With HSE06 hybrid DFT, we obtain for a (100)-oriented BeZn3Te4 surface (I-42m, no. 121) (14.9 Å slab) an electron affinity of 4.22 eV.
With DFT (PBEsol), we obtain for a (110)-oriented NaMnSi2O6 pyroxene surface (12.6 Å slab) an electron affinity of 5.07 eV.
With DFT (PBEsol), we obtain for the (001) surface of LiCaSb (Pnma) (16.4 Å film) an electron affinity of 1.87 eV.
Calculations on a (010)-oriented CdZnO2 surface (Pna2_1, no. 33) (10.3 Å slab) with DFT-LDA yield an electron affinity of 5.49 eV.
With DFT-LDA, we obtain for a sheet of In3GaSe2S2 (Pm) (1 layer) (remark: doubtful) an electron affinity of 4.88 eV.
With r2SCAN meta-GGA, we obtain for a (10-10)-oriented film of MgCd2S3 (approximately 10 Å thick, {211} in cubic notation, with zinc replacing the outermost cadmium) an electron affinity of 4.45 eV.
Calculations on a (100)-oriented BaVAs2O8 surface (C2/m, no. 12) (4.1 Å slab) with r2SCAN meta-GGA yield an electron affinity of 6.49 eV.
With HSE06 hybrid DFT, we obtain for a (001)-oriented CaCO3-IIIb surface (12.4 Å slab) an electron affinity of 0.93 eV.
Calculations on the (11-20) surface of Al5As2Sb3 (R3m) (4.2 Å film) with HSE06 hybrid DFT yield an electron affinity of 3.54 eV.
With rVV10, we obtain for a (11-20)-oriented KZnP surface (P6_3/mmc, no. 194) (6.1 Å slab) an electron affinity of 3.28 eV.
With PBEsol+D3(BJ), we obtain for a (11-20)-oriented In4P3As surface (R3m, no. 160) (8.4 Å slab) an electron affinity of 3.84 eV.
With DFT (PBEsol), we obtain for the (010) surface of K2BaCd2Te4 (C2/m) (6.9 Å film) an electron affinity of 3.10 eV.
Calculations on a (100)-oriented CoPS surface (P2_1/c, no. 14) (10.7 Å slab) with DFT-LDA yield an electron affinity of 4.83 eV.
Calculations on a (001)-oriented LaCrS3 surface (Pnma, no. 62) (13.0 Å slab) with optB88-vdW yield an electron affinity of 4.34 eV.
Calculations on the (001) surface of BeP2 (P41212) (17.0 Å film) with MGGAC yield an electron affinity of 3.98 eV.
Calculations on the (010) surface of Al2O3 (P21/c) (18.0 Å film) with WC yield an electron affinity of 4.19 eV. When Al2O3 (phase not stated) is measured, the electron affinity is 1 eV.
With DFT-LDA, we obtain for the (001) surface of BaSnS3 (Pnma) (7.3 Å film) an electron affinity of 3.46 eV.
Calculations on a (001)-oriented film of GeTe2 (thickness ≈ 12 Å) with HSE06 hybrid DFT (remark: doubtful: this k-mesh is coarse for a metal) yield an electron affinity of 4.78 eV.
With DFT-LDA, we obtain for the (101) surface of Ag2HgBr4 (I-42m) (16.1 Å film) an electron affinity of 5.41 eV.
With r2SCAN meta-GGA, we obtain for a (110)-oriented pyrite-type ZnO2 surface (5.2 Å slab) an electron affinity of 3.92 eV.
With HSE06 hybrid DFT, we obtain for a (100)-oriented Pb4SnTe5 surface (I4/mmm, no. 139) (9.1 Å slab) an electron affinity of 3.69 eV.
With optPBE-vdW, we obtain for a 2D sheet of Hf5S5Se3Te2 (Cm, no. 8) (2-layer stack) (remark: doubtful) an electron affinity of 5.07 eV.
Calculations on a (110)-oriented BaScAgS2Se surface (Cmcm, no. 63) (3.8 Å slab) with HISS yield an electron affinity of 2.84 eV.
Calculations on a (100)-oriented MgPb2SSe2 surface (Imm2, no. 44) (6.1 Å slab) with r2SCAN meta-GGA yield an electron affinity of 4.13 eV.
With AM05, we obtain for the (100) surface of Ga2AlNP2 (I-4m2) (5.5 Å film) an electron affinity of 4.60 eV.
With HISS, we obtain for a (010)-oriented YScInN3 surface (Pmmn, no. 59) (7.1 Å slab) an electron affinity of 1.74 eV.
Calculations on a (010)-oriented Sc2S3 surface (C2/c, no. 15) (21.7 Å slab) with optB86b-vdW yield an electron affinity of 4.63 eV.
With HSE06 hybrid DFT, we obtain for a substitutional P impurity at the S site in a sheet of In2TeS (1 out of 9) (remark: doubtful) an electron affinity of 5.29 eV.
With HSE06 hybrid DFT, we obtain for a (100)-oriented CaVAs2O8 surface (C2/m, no. 12) (4.0 Å slab) an electron affinity of 6.17 eV.
With HSE06 hybrid DFT, we obtain for a (110)-oriented Cs5HF4 surface (I4/m, no. 87) (20.1 Å slab) an electron affinity of 0.51 eV.
With HSE06 hybrid DFT, we obtain for the (11-20) surface of RaRhF6 (R-3m) (11.4 Å film) an electron affinity of 6.99 eV.
Calculations on a (110)-oriented Be2SeTe surface (I-42d, no. 122) (9.5 Å slab) with HSE06 hybrid DFT yield an electron affinity of 3.51 eV.